Simulation summary

## SnS2, sheet, two layers, parallel, S over Sn
HSEsol results
CBM depth below vacuum: 5.28 eV

## WSe2, sheet
PET-OMat-S (machine-learned potential) results
remark: doubtful: it includes the strain energy of another functional's geometry
formation enthalpy: -0.55 eV atom⁻¹

## HfSe2, two-dimensional crystal, 2L, θ = 180°, Se-over-hollow registry
PBE+D3(BJ) results
ionization energy: 6.05 eV

## In3Ga3P2As2Sb2 [Pmn21], 2 + 2 superlattice
PET-MAD-S 1.6+D3(BJ) (machine-learned potential) results
compression modulus: 59 GPa

## HfSTe, two-dimensional crystal, bilayer, one layer rotated by 180°, Te directly above Hf
PBE+D3(BJ) results
lattice constant a: 3.753 Å
average nearest-neighbor distance: 2.653 Å
distance between the outermost atomic planes: 9.577 Å
center-to-center interlayer distance: 6.350 Å

## Bi2FeRuO6 [R3, #146], m/n superlattice, m = 1, n = 1
revTPSS results
theoretical bandgap: 0.00 eV

## Co2PdPtNi2 [P3m1, #156], m/n superlattice, m = 1, n = 1
EAM (force field) results
average volume per atom: 12.4 Å³/atom

## PdAuSn8 [C222, #21]
DFT-PBEsol results
formation enthalpy: -0.21 eV atom⁻¹

## WO3 [Pm-3m, #221]
LAK results
remark: doubtful
hole effective mass (harmonic mean over directions): 1.669 mₑ

## MnCoAs4 [P2/m, #10]
SCAN results
theoretical bandgap: 0.00 eV

## Fe2Co4MnNi [P4/mmm, #123], m/n superlattice, m = 1, n = 1
DFT-PBEsol results
remark: doubtful
magnetization M: 0.94 Bohr magnetons per atom

## AlInB2Sb4 [P-4m2, #115], m/n superlattice, m = 1, n = 1
RPBE results
electronic density of states near the Fermi level (within about 0.4 eV): 0.116 states/eV per atom

## Pt [Fm-3m, #225]
DFT-r2SCAN results
electronic density of states near the Fermi level (within about 0.4 eV): 1.483 states/eV per atom

## Zr2TaTiSi4 [Pm, #6], m/n superlattice, m = 1, n = 1
DFT-PBE results
remark: doubtful: it includes the strain energy of another functional's geometry
formation enthalpy: -0.76 eV atom⁻¹

## Cs2PtC2 [P-3m1, #164]
DFT-PBE results
remark: doubtful: it includes the strain energy of another functional's geometry
formation enthalpy: -0.19 eV atom⁻¹

## SiGeTeS3 [P2, #3], m/n superlattice, m = 2, n = 2
DFT-PBE results
average volume per atom: 27.6 Å³/atom